DFT results

According to PBEsol, randomly distributed substitutional Co on Si sites in cobalt monosilicide in P2$_{1}$3, cubic (6% Si-site defects, equivalent to 3.1 in every 100 lattice sites, spins initialized ferromagnetically) has a density ρ of 6.99 g/cm3 and a volume change relative to the perfect crystal with the same number of lattice sites (uncertainty at least 0.5 percentage points) of 0.1 %.
According to PBEsol, randomly distributed substitutional Ta on Ir sites in iridium in Fm$\bar{3}$m, cubic (concentration of 5.8 per 100 host sites) has a density ρ of 22.3 g/cm3 and a volume change relative to the perfect crystal with the same number of lattice sites (uncertainty at least 0.5 percentage points) of 1.1 %.
At the rev-vdW-DF2 level, solid Fe(C5H4Cl)2 (C5H4Cl has SMILES Clc1cc[cH-]c1) (molecular crystal, SG C2/c, 2 f.u./primitive cell) shows a density ρ of 1.890 g/cm3, a length of the crystallographic unique axis of 7.370 Å and a lowest zone-center optical phonon frequency of 29 cm-1.
According to r2SCAN+rVV10, S-substituted tetragonal HfO$_{2}$ (P42/nmc) with S on 1.56% of the anion sites (relaxed lattice, Hf$_{32}$O$_{63}$S simulation cell) (remark: the tetragonal cell is distorted, and is tetragonal only on average) has a density ρ of 10.336 g/cm3.
According to r2SCAN+rVV10, wurtzite-type AlN with iron substituted on 8.33% of the cation sites (stress-free, Al$_{44}$Fe$_{4}$N$_{48}$ SQS supercell, one configuration) has a density ρ of 3.438 g/cm3, an effective polar phonon frequency normal to the c axis of 665 cm-1 and an effective polar phonon frequency parallel to c of 608 cm-1.
At the rev-vdW-DF2 level, solid Dy(C10H10F7O2)3(bipy) (C10H10F7O2 has SMILES CC(C)(C)C(=O)C=C([O-])C(F)(F)C(F)(F)C(F)(F)F) (molecular crystal, SG P21/c, 4 f.u./primitive cell) shows a density ρ of 1.738 g/cm3 and a length of the crystallographic unique axis of 20.413 Å.
According to PBEsol, randomly distributed substitutional P on Al sites in copper dialuminide in I4/mcm, tetragonal (defect-to-lattice-site ratio 6.2:100, corresponding to 9% of the aluminum positions) has a density ρ of 4.56 g/cm3 and a volume change relative to the perfect crystal with the same number of lattice sites (uncertainty at least 0.5 percentage points) of -1.0 %.
At the rev-vdW-DF2 level, solid Ti(C15H39N4Si3)(NHtBu) (C15H39N4Si3 has SMILES C[Si](C)(C)[N-]CCN(CC[N-][Si](C)(C)C)CC[N-][Si](C)(C)C) (molecular crystal, space group Cc, 2 formula units per primitive cell, hypothetical packing copied from the Zr analogue, an ordered model of a disordered crystal) shows a density ρ of 1.161 g/cm3, a length of the crystallographic unique axis of 20.200 Å and a lowest zone-center optical phonon frequency of 12 cm-1.
According to rev-vdW-DF2, solid AlCe(OtBu)7 (molecular crystal, space group R3, 1 formula unit per primitive cell) has a density ρ of 1.259 g/cm3, a lattice constant a of 15.387 Å, a lattice constant c of 13.103 Å and a lowest zone-center optical phonon frequency of 21 cm-1.
According to r2SCAN+rVV10, tetragonal (P42/nmc) Hf0.5Zr0.5O2 with Tb on 6.25% of the cation sites and compensating vacancies on 1.56% of the O sites (stress-free, one quasi-random Hf15Zr15Tb2O63 cell) has a density ρ of 8.328 g/cm3 and an effective polar vibrational mode frequency of 199 cm-1.
At the rev-vdW-DF2 level, solid Zr(hmds)2(NMe2)Cl (molecular crystal, SG P21/c, 8 f.u./primitive cell) shows a density ρ of 1.282 g/cm3 and a length of the crystallographic unique axis of 28.996 Å.
At the rev-vdW-DF2 level, solid Pt(C12H27O4Si)(cod)(Me) (C12H27O4Si has SMILES CC(C)(C)O[Si]([O-])(OC(C)(C)C)OC(C)(C)C) (molecular crystal, SG P21/c, 4 f.u./primitive cell) shows a density ρ of 1.599 g/cm3 and a length of the crystallographic unique axis of 8.529 Å.
At the PBEsol level, randomly placed Zn atoms on Co sites in CoSi2 in Fm-3m (2.9 per 100 lattice sites, or 9% of the Co sites) shows a density ρ of 5.04 g/cm3 and a volume change relative to the perfect crystal with the same number of lattice sites (uncertainty at least 0.5 percentage points) of 1.6 %.
According to PBEsol, randomly placed Hf atoms on Rh sites in Rh in Fm-3m (12.0 per 100 lattice sites) has a density ρ of 13.1 g/cm3 and a volume change relative to the perfect crystal with the same number of lattice sites (uncertainty at least 0.5 percentage points) of 5.2 %.
At the r2SCAN+rVV10 level, HfO$_{2}$:La (tetragonal P42/nmc, 6.25 cat.% La, compensating V_O at 1.56% of O sites, dopants sequentially filling adjacent cation planes ⊥ polar-phase c axis) (relaxed lattice, Hf$_{30}$La$_{2}$O$_{63}$ simulation cell) (remark: the tetragonal cell is distorted, and is tetragonal only on average) shows a density ρ of 10.268 g/cm3 and an effective polar vibrational mode frequency of 250 cm-1.
According to rev-vdW-DF2, solid C24H43O5Sb (SMILES CC[O][Sb]12([O]C(C(C)(C)C)=CC(C(C)(C)C)=[O+]1)[O]C(C(C)(C)C)=C[C-](C(C)(C)C)[O]2) (ordered model of a disordered molecular solid, C2/c symmetry, primitive-cell Z = 4) has a density ρ of 1.341 g/cm3 and a length of the crystallographic unique axis of 11.593 Å.
At the PBEsol level, B atoms randomly occupying interstitial sites in scandium trialuminide in Pm$\bar{3}$m, cubic (concentration of 12.0 per 100 host sites) shows a density ρ of 2.97 g/cm3 and a volume change relative to the perfect crystal with the same number of lattice sites (uncertainty at least 0.5 percentage points) of 8.2 %.
At the rev-vdW-DF2 level, solid Fe(C14H14O) (C14H14O has SMILES CC(CC([O-])=C1C=CC=C1)c1cc[cH-]c1) (molecular crystal, space group P212121, 4 formula units per primitive cell) shows a density ρ of 1.605 g/cm3, a lattice constant along the shortest cell axis of 5.696 Å, an intermediate lattice parameter of 13.532 Å, a maximum lattice parameter, max(a, b, c) of 13.648 Å and a lowest zone-center optical phonon frequency of 19 cm-1.
At the r2SCAN+rVV10 level, the tetragonal polymorph of HfO$_{2}$ (P42/nmc) with 3.12% of its cation sites taken by Ca and 3.12% by W (stress-free, Hf$_{30}$CaWO$_{64}$ SQS supercell, one configuration) (remark: the tetragonal cell is distorted, and is tetragonal only on average) shows a density ρ of 10.331 g/cm3 and an effective polar vibrational mode frequency of 175 cm-1.
According to rev-vdW-DF2, solid Cu3(C11H24N3)2(NMe2) (C11H24N3 has SMILES CN(C)C(=NC(C)(C)C)[N-]C(C)(C)C) (molecular crystal, SG P21/c, 4 f.u./primitive cell) has a density ρ of 1.370 g/cm3 and a length of the crystallographic unique axis of 15.569 Å.
According to PBEsol, non-crystalline Ni$_{72}$Al$_{18}$N$_{10}$ (melt-quenched, spin-polarised run started ferromagnetic) (remark: a learned potential made the glass) has a density (ρ) of 7.47 g/cm3.
At the r2SCAN+rVV10 level, Pca2₁ HfO$_{2}$ with 6.25% Na on cation sites, compensated by vacancies on 4.69% of O sites (stress-free, Hf$_{30}$Na$_{2}$O$_{61}$ SQS supercell, one configuration) shows a density ρ of 9.942 g/cm3 and an effective polar vibrational mode frequency of 273 cm-1.
At the PBEsol level, randomly distributed substitutional Ti on Si sites in titanium monosilicide in Pnma, orthorhombic (24% Si-site defects, equivalent to 12.0 in every 100 lattice sites, spins initialized ferromagnetically) (remark: the lattice partly rebuilt itself on relaxing; a cell changed shape, which a film might not allow; relaxed without spin) shows a density ρ of 4.42 g/cm3 and a volume change relative to the perfect crystal with the same number of lattice sites (uncertainty at least 0.5 percentage points) of 4.3 %.
At the PBEsol level, randomly distributed substitutional W on Cu sites in copper in Fm$\bar{3}$m, cubic (concentration of 2.9 per 100 host sites) shows a density ρ of 9.71 g/cm3 and a volume change relative to the perfect crystal with the same number of lattice sites (uncertainty at least 0.5 percentage points) of 1.7 %.
According to PBEsol, vacancies created by randomly removing Ni atoms in trinickel aluminide in Pm$\bar{3}$m, cubic (8% Ni-site defects, equivalent to 5.8 in every 100 lattice sites, spins initialized ferromagnetically) has a density ρ of 7.35 g/cm3 and a volume change relative to the perfect crystal with the same number of lattice sites (uncertainty at least 0.5 percentage points) of -1.4 %.
At the PBEsol level, randomly placed Rh atoms on Al sites in Al in Fm-3m (2.9 per 100 lattice sites) shows a density ρ of 3.04 g/cm3 and a volume change relative to the perfect crystal with the same number of lattice sites (uncertainty at least 0.5 percentage points) of -1.6 %.
At the r2SCAN+rVV10 level, the tetragonal polymorph of Hf$_{0.5}$Zr$_{0.5}$O$_{2}$ (P42/nmc) with 9.38% of its cation sites taken by Y and 9.38% by V (stress-free, Hf$_{13}$Zr$_{13}$Y$_{3}$V$_{3}$O$_{64}$ SQS supercell, one configuration) shows a density ρ of 7.636 g/cm3 and an effective polar vibrational mode frequency of 228 cm-1.
According to PBEsol, randomly distributed substitutional Sc on Al sites in ScAl in Pm$\bar{3}$m, cubic (12% Al-site defects, equivalent to 6.1 in every 100 lattice sites, spins initialized ferromagnetically) (remark: relaxed without spin) has a density ρ of 3.17 g/cm3 and a volume change relative to the perfect crystal with the same number of lattice sites (uncertainty at least 0.5 percentage points) of 3.3 %.
At the r2SCAN+rVV10 level, Ca-Sn co-doped wurtzite GaN with 4.17% Ca and 4.17% Sn on the cation sites (stress-free, Ga$_{44}$Ca$_{2}$Sn$_{2}$N$_{48}$ SQS supercell, one configuration) shows a density ρ of 6.016 g/cm3, an effective polar phonon frequency normal to the c axis of 542 cm-1 and an effective polar phonon frequency parallel to c of 515 cm-1.
According to r2SCAN+rVV10, S-substituted polar orthorhombic ZrO$_{2}$ (Pca2_1) with S on 1.56% of the anion sites (relaxed lattice, Zr$_{32}$O$_{63}$S simulation cell) has a density ρ of 6.012 g/cm3 and an effective polar vibrational mode frequency of 303 cm-1.